crystal	case	theory	remark	calculated change in the band gap on doping (between the host-like band edges) [eV]
diamond (Fd-3m) with Sn on 3.12% of the C sites (5.5×10²¹ cm⁻³)	periodic array of neutral dopants, at the undoped r2SCAN lattice, no spin-orbit coupling	TASK on r2SCAN geometries	the same calculation in HSE06 missed its lab check; other states lie between the host-like edges	-0.760
GaSb:Zn (F-43m, N_Zn = 2.7×10²⁰ cm⁻³, 1.56% of Ga sites)	regular array of uncharged dopant atoms, r2SCAN+rVV10-optimized cell of the undoped host, spin-orbit effects omitted	TASK on r2SCAN geometries	the same calculation in HSE06 missed its lab check	-0.019
3C-SiC (F-43m) with Se on 3.12% of the C sites (1.5×10²¹ cm⁻³)	periodic array of neutral dopants, at the undoped r2SCAN lattice, no spin-orbit coupling	HSE06 on r2SCAN geometries	this method missed its lab check	-0.173
R3m γ-InSe with 6.25% Zn_In (Zn concentration 1.1×10²¹ cm⁻³)	bulk, supercell with neutral dopants, site next to 3 Se and 1 In in the lower (−z) half-layer, fixed undoped r2SCAN+rVV10 lattice, Wyckoff site symmetry 3m, spin-orbit coupling omitted	r2SCAN on r2SCAN+rVV10 geometries	the same calculation in HSE06 missed its lab check; another form is close in energy, and other methods may prefer it	-0.088